NpSe3 [P2_1/m, no. 11] by DFT (r2SCAN) → mean atomic volume 28.3 Å³ per atom
Ta2RuPdSn2 [I-42d, no. 122] by DFT (PBE) → mean atomic volume 20.1 Å³ per atom
Li2Si5B50O18 [P1, no. 1] by r²SCAN+rVV10 → calculated minimum vertical gap between the valence and conduction bands 1.55 eV
K2TeO3 [P-3, no. 147] by DFT (r2SCAN) → ρ 3.49 g/cm^3, decomposition energy ΔEd (compound minus competing phases) -104 meV per atom, cohesive energy 3.72 eV per atom